According to r²SCAN, Al1 Au1 Ba2 (space group P3m1) (same cell size and shape as Ba2MgAu) has an intrinsic resistivity at 300 K of 172.3 micro-ohm cm.